[MACE-MPA-0 (machine-learned potential)] tetragonal ordered Al0.5Ga0.5N (P4/mmm): volume per atom = 9.1 Å³/atom
[PBEsol] monoclinic ordered Na0.5Li0.5Si2N3 (Cm): electron band mass = 0.47 m₀
[LAK] trigonal lanthanum yttrium oxide (LaYO3) (P3m1), (11-20) face, t_film = 7.6 Å (remark: doubtful: it includes the strain energy of another functional's geometry): surface formation energy = 1.22 J/m^2
[r2SCAN+rVV10] Heusler LiPd2Ge, (110) face, t_film = 10.6 Å: work function = 4.25 eV